First-principles data

hydroxylated (0001) surface of hexagonal La$_{2}$O$_{3}$ with 10.0 OH groups per nm², reaction O-H* + MoF6 → O-MoF5* + HF (with that O pulled off the surface in the product's settled form), slab cell with a surface area of 1.20 nm² | optB88-vdW//r2SCAN+rVV10 (remark: not checked against measurements; the slab has a lower form; the surface has many forms, and lower ones may exist) | reaction energy (from the separated reactants to the separated products): -2.12 eV | reaction energy (from the separated reactants to the separated products, with the surface annealed): -2.25 eV
bare TiN(100) surface, reaction [C6H6N]* + TiBr4 → Br* + [C6H6N]TiBr3 at a full inhibitor layer of aniline (bound by aniline → C6H6N* + ½ H2; 4.5 per nm²), slab cell with a surface area of 1.78 nm² | r2SCAN+rVV10 (remark: not checked against measurements; other bonds change too) | reaction energy (from the separated reactants to the adsorbed products): 0.31 eV | reaction energy (from the separated reactants to the separated products): 1.08 eV
clean W(110), reaction Al(iBu)3 → Al(iBu)2* + iBu* (Al(iBu)3 = triisobutylaluminium) at a full inhibitor layer of (dimethylamino)trimethylsilane (bound by SiMe3(NMe2) → SiC5H14N* + ½ H2; 2.0 per nm²), slab cell with a surface area of 1.48 nm² | rev-vdW-DF2//r2SCAN+rVV10 (remark: not checked against measurements; from a constrained structure, not a true saddle; the inhibitors move aside, over an unknown barrier) | transition-state energy (relative to the separated reactants): 1.02 eV | activation barrier (from the adsorbed state): 1.75 eV | shift of the transition-state energy by the inhibitor (inhibited less uninhibited surface, each at its best site): 3.61 eV
NH$_{2}$/NH-terminated amorphous Si$_{3}$N$_{4}$ (4.3 NH$_{2}$/nm², 4.3 NH/nm²), HfCl4 adsorbed on a full inhibitor layer of phenol (bound by phenol → C6H5O* + H*; 1.7 per nm²), less one molecule per cell,, 1.16 nm² supercell, gas pressure 10 Pa | transition-state theory on optB88-vdW//r2SCAN+rVV10 (remark: not checked against measurements; one patch of a glass that a learned potential made; the slab has a lower form; with estimated vibrations) | log10 of the equilibrium fractional coverage by the intact molecule, ignoring reactions (250 °C): 0.0
amorphous HfO$_{2}$ with 6.7 OH per 100 Å² of surface, tetrakis(dimethylamido)hafnium adsorbed on a full inhibitor layer of benzotriazole (bound by benzotriazole + OH* → C6H4N3* + H2O; 4.2 per nm²), less one molecule per cell,, slab cell with a surface area of 1.19 nm² | transition-state theory on HSE06-D3(BJ)//r2SCAN+rVV10 (remark: not checked against measurements; one patch of a glass that a learned potential made; with estimated vibrations) | Arrhenius activation energy of molecular desorption (250 °C): 0.74 eV | log10 of the rate constant of molecular desorption in s⁻¹ (150 °C): 10.2 | log10 of the rate constant of molecular desorption in s⁻¹ (250 °C): 11.9 | log10 of the rate constant of molecular desorption in s⁻¹ (350 °C): 13.1
bare Ge(100) in the p(2×2) buckled-dimer reconstruction, reaction SiCl4 → SiCl3* + Cl*, 1.28 nm² supercell, gas pressure 10 Pa | transition-state theory on optB88-vdW//r2SCAN+rVV10 (remark: r2SCAN+rVV10 missed its lab check on sticking probabilities; a lower path may exist) | log10 of the net rate per site in s⁻¹, ignoring competing reactions (150 °C): -0.3 | log10 of the net rate per site in s⁻¹, ignoring competing reactions (250 °C): -0.2 | log10 of the net rate per site in s⁻¹, ignoring competing reactions (350 °C): -0.2
hydroxylated monoclinic ZrO2(-111), with 4.5 bridging OH per nm², carrying the product of O-H* + MoO2Br2 → O-MoO2Br* + HBr, reaction MoO2Br* + H2 → (MoO2Br·H2)* (with its H-H bond parted), 1.33 nm² cell, gas at 10 Pa | transition-state theory on rev-vdW-DF2//r2SCAN+rVV10 (remark: not checked against measurements; a structure isn't fully relaxed; the product can fall back, so it assumes a further step that takes 1 s; with estimated vibrations) | log10 of the net rate per site in s⁻¹, ignoring competing reactions (150 °C): -17.8 | log10 of the net rate per site in s⁻¹, ignoring competing reactions (250 °C): -16.6 | log10 of the net rate per site in s⁻¹, ignoring competing reactions (350 °C): -15.8 | log10 of the net rate per site in s⁻¹, ignoring competing reactions (450 °C): -15.3
uncovered TiN(100) compared with amorphous HfO$_{2}$ having an OH density of 6.7 nm⁻², initial uptake of tetrakis(tert-butoxo)hafnium with no inhibitor, under 10 Pa of precursor | transition-state theory on rev-vdW-DF2//r2SCAN+rVV10 (no better than guessing on published processes) (remark: this method missed its lab check on sticking probabilities; first steps on ideal surfaces, not a film's selectivity; one patch of a glass that a learned potential made; the limits are for a further step that takes 1 s or no time; this approach missed its lab check on selectivity; uptake on TiN(100) may be too high) | lower limit of log10 of the uptake rate on TiN(100) over that on HfO2 (350 °C): -7.0 | upper limit of log10 of the uptake rate on TiN(100) over that on HfO2 (350 °C): 0.3
clean Co(0001), reaction RuCp2 → Ru(C5H5)* + C5H5* (RuCp2 = bis(cyclopentadienyl)ruthenium), slab cell with a surface area of 0.84 nm² | RPBE//r2SCAN+rVV10 (remark: not checked against measurements) | reaction energy (from the separated reactants to the adsorbed products): 0.34 eV
amorphous SiO$_{2}$ with 4.1 OH per 100 Å² of surface, reaction O-H* + Ru(EtCp)2 → O-Ru(EtCp)* + EtCpH (Ru(EtCp)2 = bis(ethylcyclopentadienyl)ruthenium) at a full inhibitor layer of benzoic acid (bound by PhCOOH + OH* → C7H5O2* + H2O; 3.4 per nm²), slab cell with a surface area of 1.45 nm² | r2SCAN+rVV10 (remark: not checked against measurements; from a constrained structure, not a true saddle; one patch of a glass that a learned potential made; the slab has a lower form) | transition-state energy (relative to the separated reactants): 6.21 eV | activation barrier (from the adsorbed state): 7.02 eV
clean Ru(0001), (cyclopentadienyl)tris(dimethylamido)hafnium adsorbed on a full inhibitor layer of benzenethiol (bound by PhSH → C6H5S* + ½ H2; 1.9 per nm²), less one molecule per cell,, 1.57 nm² supercell, gas pressure 10 Pa | transition-state theory on r2SCAN+rVV10 (remark: not checked against measurements; the inhibitors move aside, over an unknown barrier; with estimated vibrations) | log10 of the equilibrium fractional coverage by the intact molecule, ignoring reactions (250 °C): 0.0
H/Si$_{0.5}$Ge$_{0.5}$(100)-(2×1) (two H per dimer, one on each atom), tetrakis(ethylmethylamido)hafnium adsorbed, slab cell with a surface area of 1.22 nm² | transition-state theory on r2SCAN+rVV10 (remark: not checked against measurements; crowded by its periodic images; one random arrangement of the alloy) | Arrhenius activation energy of molecular desorption (250 °C): 0.75 eV | log10 of the prefactor of molecular desorption in s⁻¹ (250 °C): 19.4 | log10 of the rate constant of molecular desorption in s⁻¹ (150 °C): 10.5 | log10 of the rate constant of molecular desorption in s⁻¹ (250 °C): 12.2
bare Cu(111), reaction HfCp(NMe2)3 → Hf(C5H5)(NMe2)2* + NMe2* (HfCp(NMe2)3 = (cyclopentadienyl)tris(dimethylamido)hafnium) at a full inhibitor layer of (dimethylamino)dimethyl(octyl)silane (bound by SiMe2(nOct)(NMe2) → SiC12H28N* + ½ H2; 1.3 per nm²), 1.48 nm² cell, gas at 10 Pa | transition-state theory on rev-vdW-DF2//r2SCAN+rVV10 (remark: not checked against measurements; an unconfirmed saddle; with estimated vibrations) | log10 of the rate constant of the reaction from the adsorbed state in s⁻¹ (250 °C): -13.7
bare Mo(110), MoF6 adsorbed on a full inhibitor layer of acetic acid (bound by AcOH → C2H3O* + O* + ½ H2; 3.9 per nm²), 1.54 nm² cell | transition-state theory on optB88-vdW//r2SCAN+rVV10 (remark: not checked against measurements; the adsorbed precursor is ionized, so this holds only at about one per cell; with estimated vibrations) | Arrhenius activation energy of molecular desorption (400 °C): 1.05 eV | log10 of the rate constant of molecular desorption in s⁻¹ (250 °C): 5.2 | log10 of the rate constant of molecular desorption in s⁻¹ (400 °C): 7.5 | log10 of the rate constant of molecular desorption in s⁻¹ (550 °C): 8.9
H/Si(110) (1 H on each first-layer Si), reaction Si-H* + MoCl5 → Si-Cl* + MoHCl4, 1.25 nm² supercell, gas pressure 10 Pa | transition-state theory on HSE06-D3(BJ)//r2SCAN+rVV10 (remark: r2SCAN+rVV10 missed its lab check on sticking probabilities; its electronic state is in doubt) | log10 of the net rate per site in s⁻¹, ignoring competing reactions (150 °C): -3.9 | log10 of the net rate per site in s⁻¹, ignoring competing reactions (250 °C): -3.3 | log10 of the net rate per site in s⁻¹, ignoring competing reactions (350 °C): -2.8 | log10 of the net rate per site in s⁻¹, ignoring competing reactions (450 °C): -2.4
clean Ir(111), reaction MoO2Cl2 → MoO2Cl* + Cl* at a full inhibitor layer of butanethiol (bound by BuSH → C4H9S* + ½ H2; 5.7 per nm²), less one molecule per cell,, 1.59 nm² supercell, gas pressure 10 Pa | transition-state theory on rev-vdW-DF2//r2SCAN+rVV10 (remark: not checked against measurements; from a constrained structure, not a true saddle; the adsorbed precursor is ionized, so this holds only at about one per cell; the product can fall back, so it assumes a further step that takes 1 s; the top may be a constrained point on the way into the layer; with estimated vibrations) | log10 of the net rate per site in s⁻¹, ignoring competing reactions (250 °C): 0.0 | log10 of the net rate per site in s⁻¹, ignoring competing reactions (400 °C): -2.9 | log10 of the net rate per site in s⁻¹, ignoring competing reactions (550 °C): -4.8
a-Al$_{2}$O$_{3}$ with 7.2 F/nm², reaction Hf(MeCp)2Me(OMe) → Hf(MeCp)2(OMe)* + Me* (Hf(MeCp)2Me(OMe) = methoxo(methyl)bis(methylcyclopentadienyl)hafnium), 2.22 nm² supercell, gas pressure 10 Pa | transition-state theory on ωB97M-V//r2SCAN+rVV10 (remark: r2SCAN+rVV10 missed its lab check on sticking probabilities; a lower path may exist; a structure isn't fully relaxed; one patch of a glass that a learned potential made; the slab has a lower form; with estimated vibrations) | log10 of the rate constant of the reaction from the adsorbed state in s⁻¹ (250 °C): -4.6
Co native oxide surface model: wurtzite CoO(0001), 5.7 OH/nm², all bridging, reaction C4H9S* → C4H8 + SH* at a full inhibitor layer of butanethiol (bound by BuSH + OH* → C4H9S* + H2O; 5.7 per nm²), slab cell with a surface area of 1.40 nm² | HSE06-D3(BJ)//r2SCAN+rVV10 (remark: r2SCAN+rVV10 missed its lab check on layers' densities and losses; a lower path may exist; a structure isn't fully relaxed) | activation barrier: 2.55 eV
amorphous TiO2 with 4.1 OH per nm², carrying the product of O-H* + MoOCl4 → O-MoOCl3* + HCl, H2 adsorbed, 1.46 nm² cell, gas at 10 Pa | transition-state theory on optB88-vdW//r2SCAN+rVV10 (remark: not checked against measurements; one patch of a glass that a learned potential made) | log10 of the equilibrium fractional coverage by the intact molecule, ignoring reactions (250 °C): -7.3
rutile SnO$_{2}$(110) with 4.7 nm⁻² terminal OH and 4.7 nm⁻² bridging OH, reaction O-[C3H9Si]* + MoCl5 → O-MoCl4* + [C3H9Si]Cl at a full inhibitor layer of (dimethylamino)trimethylsilane (bound by SiMe3(NMe2) + H* → SiC3H9* + C2H7N; 2.3 per nm²), slab cell with a surface area of 1.29 nm² | optB88-vdW//r2SCAN+rVV10 (remark: not checked against measurements; from a constrained structure, not a true saddle; sensitive to the slab's thickness) | transition-state energy (relative to the separated reactants): 2.71 eV | activation barrier (from the adsorbed state): 3.21 eV
AlN(0001), with NH2 on three in four of the top Al atoms and NH3 on the rest, carrying the product of N-H* + MoO2(acac)2 → N-MoO(OH)(acac)2*, reaction MoO(OH)(acac)2* + H2 → MoHO(OH)(acac)* + Hacac, 1.00 nm² cell | ωB97M-V//r2SCAN+rVV10 (remark: not checked against measurements; an unconfirmed saddle; the polar slab has an unscreened field; the precursor's own reaction is doubtful; the saddle covers only part of the step) | transition-state energy (relative to the separated reactants): 0.84 eV
disordered RuO$_{2}$ layer on Ru(0001) with 3.8 OH per nm² (a model of ruthenium's native oxide) versus amorphous SiO$_{2}$ with 4.1 OH per nm², initial uptake of dimethylbis(methylcyclopentadienyl)hafnium with no inhibitor, under 10 Pa of precursor | transition-state theory on rev-vdW-DF2//r2SCAN+rVV10 (no better than guessing on published processes) (remark: this method missed its lab check on sticking probabilities; first steps on ideal surfaces, not a film's selectivity; one patch of a glass that a learned potential made; the slab has a lower form; this approach missed its lab check on selectivity; uptake on oxidised Ru may be too high) | log10 of the uptake rate on oxidised Ru over that on SiO2 (150 °C): 1.4 | log10 of the uptake rate on oxidised Ru over that on SiO2 (250 °C): 2.3
adsorbate-free (010) face of NiSi (Miller indices referred to the Pnma cell with b shortest), reaction [C4H9S]* + MoCl5 → Cl* + [C4H9S]MoCl4 at a full inhibitor layer of butanethiol (bound by BuSH → C4H9S* + H*; 4.4 per nm²), 1.13 nm² supercell, gas pressure 10 Pa | transition-state theory on rev-vdW-DF2//r2SCAN+rVV10 (remark: not checked against measurements; each molecule is taken to wait as the bound ion; other bonds change too; the slab has a lower form; with estimated vibrations) | Arrhenius activation energy of desorption of the gaseous product (400 °C): 1.05 eV | log10 of the rate constant of desorption of the gaseous product in s⁻¹ (400 °C): 11.5
amorphous MoO$_{3}$ slab with a surface OH density of 4.1 per nm², modeling the native oxide on molybdenum, reaction Mo(MeCp)(CO)2(NO) → Mo(MeCp)(CO)(NO)* + CO (Mo(MeCp)(CO)2(NO) = dicarbonyl(methylcyclopentadienyl)(nitrosyl)molybdenum), slab cell with a surface area of 1.46 nm² | HSE06-D3(BJ)//r2SCAN+rVV10 (remark: r2SCAN+rVV10 missed its lab check on barriers; from a constrained structure, not a true saddle; one patch of a glass that a learned potential made) | activation barrier (from the adsorbed state): 0.73 eV